Calculations on a Ga atom (bonded to 6 O at 1.87 to 2.28 Å; 3.1 Å from the defect's centre; at the interface) at an O vacancy (charge 0; 2.8 Å into the amorphous In3GaZn2O8 from the interface) in a stack of a-Al$_{2}$O$_{3}$/a-In$_{3}$GaZn$_{2}$O$_{8}$ stack with PBEsol ΔSCF on HSE06 geometries (remark: atoms' shifts narrowly missed their lab check; one small model of the interface; includes a wider rearrangement of the stack) yield a screening part of the defect-induced Ga 2p core-level shift (same atom, with vs. without the defect) of 0.02 eV.